Computed values

the reaction CH3CHCH2* → CH3CHCH* + H* on Hf/N-terminated HfN(100) by RPBE//rev-vdW-DF2 (remark: not checked against measurements; the program warned about an electronic state) -> reaction energy (each species adsorbed separately) 0.06 eV
4H-silicon carbide, Er-for-C substitution, 4H polytype, C k site, charge state +2, 1 unpaired electron, Er relaxed off-site by PBEsol (partly with r2SCAN force constants) + T-matrix (remark: not checked against measurements; the defect's scattering is probably a little low; a weak resonance can come from the cell's size; leaves out scattering by the defect's spin or reorientation; from a small supercell, whose images affect the defect strongly) -> resonant phonon-scattering frequency 1.9 THz